Formula  Symmetry  Theory  Remark  Result
cubic UAl3 intermetallic  Pm-3m  LDA  not the ground state  lowest optical phonon at the zone centre (negative if imaginary) 188.5 cm⁻¹
rhombohedral GaBSb2  R3m  SCAN  doubtful: it includes the strain energy of another functional's geometry  energy of formation 0.28 eV/atom